{"formula": "BaH2TeO2F4", "sg": "Pmn21", "case": "(100) surface, 4.1 Å film", "xc": "r2SCAN+D3(BJ)-ATM", "γ_surf [J/m^2]": 0.31}
{"formula": "Rh₃Co₄(112̄0) surface", "sg": "R3̄m, rhombohedral", "case": "6.5 Å thick film", "xc": "GGA-PBEsol", "γ_surf [J/m^2]": 2.65}
{"formula": "InGa₄Sb₅(100) surface", "sg": "I4̄, tetragonal", "case": "4.9 Å thick film", "xc": "HSE", "γ_surf [J/m^2]": 0.78}
{"formula": "V₃W(001) surface", "sg": "Cmcm, orthorhombic", "case": "8.5 Å thick film", "xc": "DFT-LDA", "remark": "doubtful: it includes the strain energy of another functional's geometry", "γ_surf [J/m^2]": 3.14}
{"formula": "Bi₂InS₄I(010) surface", "sg": "C2/m, monoclinic", "case": "9.8 Å thick film", "xc": "GGA-PBEsol", "γ_surf [J/m^2]": 0.43}
{"formula": "Ba₃Au₄(100) surface", "sg": "Immm, orthorhombic", "case": "10.9 Å thick film", "xc": "DFT-LDA", "remark": "doubtful: it includes the strain energy of another functional's geometry", "γ_surf [J/m^2]": 1.03}
{"formula": "CoNi₄(001) surface", "sg": "I4/m, tetragonal", "case": "5.2 Å thick film", "xc": "EAM (force field)", "γ_surf [J/m^2]": 1.92}
{"formula": "LaIrAuGa₂(100) surface", "sg": "P4/nmm, tetragonal", "case": "6.4 Å thick film", "xc": "MACE-MPA-0 (machine-learned potential)", "γ_surf [J/m^2]": 0.93}
{"formula": "ZrNbCAs(112̄0) surface", "sg": "P3̄m1, trigonal", "case": "5.0 Å thick film", "xc": "optB88-vdW", "remark": "doubtful: it includes the strain energy of another functional's geometry", "γ_surf [J/m^2]": 2.30}
{"formula": "NaCa₃Bi₂H(010) surface", "sg": "Immm, orthorhombic", "case": "9.4 Å thick film", "xc": "GGA-PBEsol", "γ_surf [J/m^2]": 0.68}
{"formula": "CaMg₂Ir(110) surface", "sg": "Cmcm, orthorhombic", "case": "11.7 Å thick film", "xc": "r2SCAN+SOC", "remark": "doubtful: it includes the strain energy of another functional's geometry", "γ_surf [J/m^2]": 1.09}
{"formula": "ThP₂S₆(100) surface", "sg": "P4₂/m, tetragonal", "case": "13.9 Å thick film", "xc": "HISS", "remark": "doubtful: it includes the strain energy of another functional's geometry", "γ_surf [J/m^2]": 0.37}